r2SCAN on HSE06 geometries run on rutile GeO2, pair made of Si incorporated on the Ge sublattice and Ga incorporated on the Ge sublattice, charge 0, spin 1/2, about Cs symmetry, nucleus: Ge with 6 O at 1.88 to 1.93 Å, 4.29 Å from the atom with the most spin finished: nuclear quadrupole coupling constant CQ of ⁷³Ge = 13.8 MHz, Voronoi atomic spin population ρ = -0.001 electrons